Calculated properties

Task: estimate the transition-state theory on HSE06-D3(BJ)//r²SCAN+rVV10 result for MoCl5 adsorbed on a full inhibitor layer of bis(dimethylamino)dimethylsilane (bound by SiMe2(NMe2)2 + H* → SiC4H12N* + C2H7N; 2.0 per nm²), less one molecule per cell, on amorphous MoO₃ with 4.1 × 10¹⁴ OH/cm² (model of Mo native oxide) (at a gas pressure of 10 Pa, in a 1.46 nm² simulation cell) (remark: not checked against measurements; it binds more strongly between the inhibitors; one patch of a glass that a learned potential made; rates may be too high at low temperature; with estimated vibrations).
Answer: log10 of the equilibrium fractional coverage by the intact molecule, ignoring reactions (400 °C) -2.9

Task: estimate the rev-vdW-DF2//r²SCAN+rVV10 result for tetrakis(dimethylamido)hafnium adsorbed on a full inhibitor layer of octylphosphonic acid (bound by OctPO3H2 → PC8H18O3* + ½ H2; 5.7 per nm²) on bare Ru(0001) surface (1.57 nm² supercell) (remark: not checked against measurements).
Answer: molecular adsorption energy (negative if bound) -0.51 eV

Task: estimate the r²SCAN+rVV10 result for an inhibitor layer of butanethiol (bound by BuSH → C4H9S* + ½ H2) on 0.50 ML O/W(110) in the (2×1) phase (3-fold hollow sites) (1.70 nm² supercell, coverage of 0.6 molecules/nm²).
Answer: fraction of the surface covered by the molecules' van der Waals spheres 0.18, diameter of the widest opening 10.3 Å and mean height of the molecules' top atoms above the surface 3.7 Å

Q: What does r²SCAN+rVV10 give for the reaction CoCp(CO)2 → Co(CO)2* + C5H5* (CoCp(CO)2 = dicarbonyl(cyclopentadienyl)cobalt) at a full inhibitor layer of aniline (bound by aniline → C6H6N* + ½ H2; 2.0 per nm²), less one molecule per cell, on bare Co(0001) surface (1.47 nm² supercell) (remark: not checked against measurements; from a constrained structure, not a true saddle; other bonds change too)?
A: The transition-state energy (relative to the separated reactants) is -1.48 eV, the activation barrier (from the adsorbed state) is 1.25 eV and the shift of the transition-state energy by the inhibitor (inhibited less uninhibited surface, each at its best site) is 1.21 eV.